r2SCAN+rVV10 predicts that triclinic Ag3Au5Se4 [P-1] has an energy of formation of -0.04 eV/atom. r2SCAN+rVV10 predicts that monoclinic V2ClF5 [C2/m] has an energy of formation of -2.98 eV/atom. DFT (PBE) gives Ruddlesden-Popper Sr2HfO4 an energy of formation of -3.13 eV/atom. DFT (r2SCAN) gives WBe6Al2C6 [R-3] an energy of formation of -0.08 eV/atom.